Formula & System & Functional & Remark & Result \\
\hline
a-SiO$_{2}$ with 4.1 surface OH sites per nm² & band of the O-H stretch of hydrogen-bonded OH bonded to Si (one mode per cell) at the reacting site after the step O-H* + (O)2Hf(NEtMe)2* → (O)3Hf(NEtMe)* + HNEtMe (earlier: Hf(NEtMe)4 binds at O-H and loses NEtMe as HNEtMe, then the grafted group loses NEtMe as HNEtMe to another O-H), simulation cell of 1.5 nm² & rev-vdW-DF2 & not checked against measurements; one small patch, and a learned potential made the glass; the product may have lower forms & infrared intensity (per cell, field normal to the surface) 9.4 km/mol \\
otherwise H-covered Si(001)-2×1 & band of the umbrella of GeH3 bonded to Si (one mode per cell) at the reacting site after the step Ge2H6(g) → GeH3* + GeH3* (at the two atoms of one dimer (bare Si and bare Sn)), 2.4 nm² cell & PBEsol & not checked against measurements; the product may have lower forms; rough, from few k-points & infrared intensity (per cell, summed over both in-plane directions) 110 km/mol \\